DFT results

## Cu3Au-type MnPt3
r²SCAN+rVV10 results
calculated band gap Eg: 0.00 eV

## Tl2Te5 (I4/m)
PBE+D3(BJ) results
G_Hill: 14.01 GPa
Hill-averaged Young's modulus: 34.45 GPa
single-crystal elastic constant C11: 42.56 GPa
single-crystal elastic constant C12: 8.70 GPa
single-crystal elastic constant C13: 10.29 GPa
single-crystal elastic constant C33: 47.64 GPa

## PdSe2 (Pa-3, cubic), (010) slab, film 9.4 angstroms in thickness
SevenNet-l3i5 (machine-learned potential) results
surface energy per unit area: 0.04 J m⁻²

## ordered Ga0.5Al0.5As0.5P0.5 (Cm, monoclinic), (010) slab, film 11.8 angstroms in thickness
DFT (PBEsol) results
CBM depth below vacuum: 4.37 eV

## InTeI (P21/c, monoclinic), two-dimensional crystal, 1 monolayer
PBE+D3(BJ) results
orientationally averaged effective hole mass (harmonic average): 0.790 m0

## CoAuAs2S2 (P21), (100) surface, 5.9 Å film
MACE-MPA-0 (machine-learned potential) results
surface energy per unit area: 0.56 J m⁻²

## beta-Ga2O3, (100) slab, film 17.9 angstroms in thickness
PBE0@PBE results
calculated lowest direct bandgap: 4.734 eV
observed: bulk Ga2O3 (β, C2/m): smallest direct gap 4.9 eV (ARPES)

## VWGe2Si2 (Cmmm)
DFT (PBE) results
electronic DOS in a window of about ±0.2 eV centered on the Fermi energy: 0.355 states/eV per atom
G_Hill: 141.0 GPa
Hill-averaged Young's modulus: 333.4 GPa
Poisson's ratio (Voigt–Reuss–Hill average): 0.182
speed of sound (longitudinal, polycrystalline): 6.541 km s⁻¹
transverse sound velocity vt of the polycrystalline aggregate: 4.079 km s⁻¹

## Th3Sc (Pm-3m, cubic)
r²SCAN+rVV10 results
remark: doubtful
electronic DOS in a window of about ±0.4 eV centered on the Fermi energy: 1.442 states/eV per atom
mixing energy relative to Th and Sc in the Fm-3m structure: 49.88 meV per atom

## L10 PtNi (P4/mmm, tetragonal), (110) slab, film 3.8 angstroms in thickness
DFT (PBEsol) results
surface energy per unit area: 2.47 J m⁻²

## Al3N2As (Imm2), (100) surface, 6.6 Å film
DFT (PBE) results
surface energy per unit area: 0.90 J m⁻²

## AgAl (R-3m, rhombohedral), (10-11) slab, film 10.2 angstroms in thickness
DFT (PBE) results
⟨dNN⟩: 2.710 angstrom
extent of the slab's atomic coordinates along the surface normal: 9.316 angstrom
shortest interatomic distance: 2.673 angstrom

## wurtzite GaP, (11-20) slab, film 11.5 angstroms in thickness
HSE06@PBE results
ionization potential (IP): 5.81 eV
observed: GaP (F-43m): ionisation energy 6 eV (approximate)

## Pt2Si (P31m, trigonal), neutral Pt-on-Si antisite (site 2 of 2), 27-site supercell, μ_Si at the Si-rich limit
DFT (PBEsol) results
defect formation energy: 4.91 eV

## ordered Na0.5Li0.5TaO3 (R3, rhombohedral), neutral Li-on-Na antisite, supercell of 40 atoms
DFT (PBE) results
calculated largest spacing between adjacent energy levels near the Fermi level: 3.288 eV
calculated E_gap (HOMO-LUMO): 3.288 eV

## ordered PbS0.8Se0.2 (C2/m, monoclinic), (100) slab, film 18.5 angstroms in thickness
r2SCAN meta-GGA results
calculated lowest direct bandgap: 0.880 eV

## Bi2O2Te (I4/mmm, tetragonal), (101) slab, film 11.4 angstroms in thickness
DFT (PBEsol) results
calculated lowest direct bandgap: 0.673 eV

## ZnScGaO4 (R3m, rhombohedral), neutral Ga vacancy, supercell of 28 atoms
DFT (PBE) results
calculated largest spacing between adjacent energy levels near the Fermi level: 2.769 eV
calculated E_gap (HOMO-LUMO): 0.000 eV

## YScAlN3 (P3m1, trigonal), (11-20) slab, film 6.4 angstroms in thickness
PET-OMAD-S (machine-learned potential) results
surface energy per unit area: 2.01 J m⁻²

## ThNiIn (P-62m)
PET-OMat-S (machine-learned potential) results
cell volume per atom: 21.7 Å³ per atom

## SnC (C2/m, monoclinic)
PET-OMat-S (machine-learned potential) results
cell volume per atom: 17.0 Å³ per atom

## monoclinic AlNbO4 (C2/m)
PET-MAD-S 1.6+D3(BJ) (machine-learned potential) results
cell volume per atom: 11.7 Å³ per atom

## Al3PAs2 (I-4m2), neutral P-on-Al antisite (next to 4 As), 30-atom cell, from the pure elements
DFT (PBEsol) results
defect formation energy: 2.62 eV

## ordered Hf0.5Zr0.5STe0.5Se0.5, two-dimensional crystal
r2SCAN meta-GGA results
CBM depth below vacuum: 5.22 eV

## CsCNO (Pnma), (010) surface, 9.6 Å film
DFT (PBE) results
CBM depth below vacuum: 1.14 eV

## ordered W0.25Mo0.75Te2 (P-6m2, hexagonal)
rVV10 results
calculated largest spacing between adjacent energy levels near the Fermi level: 0.692 eV
calculated E_gap (HOMO-LUMO): 0.692 eV

## ordered Sc0.6Ga0.4N (C2/m, monoclinic)
DFT-LDA results
orientationally averaged effective hole mass (harmonic average): 0.474 m0
G_Hill: 135.9 GPa
Hill-averaged Young's modulus: 339.8 GPa

## BPS4 (I-4, tetragonal), Si-on-B substitution, 1 in every 5 substituted
PET-OMat-S (machine-learned potential) results
energy of substitution: -0.18 eV

## ordered Zr0.2Ti0.8N (R-3m, rhombohedral)
DFT (PBE) results
electronic DOS in a window of about ±0.4 eV centered on the Fermi energy: 0.393 states/eV per atom

## Ag, (111) slab, film 21.5 angstroms in thickness
DFT (PBE) results
electronic DOS in a window of about ±0.2 eV centered on the Fermi energy: 0.291 states/eV per atom

## MoFeCuMg (P4mm, tetragonal), (110) slab, film 7.5 angstroms in thickness
RPBE results
remark: doubtful: it includes the strain energy of another functional's geometry
surface energy per unit area: 1.46 J m⁻²

## ordered AlP0.25Sb0.25As0.5 (I-4, tetragonal), neutral As vacancy (site 1 of 2), 32 atoms per supercell, pure elements as reference
r2SCAN meta-GGA results
defect formation energy: 4.32 eV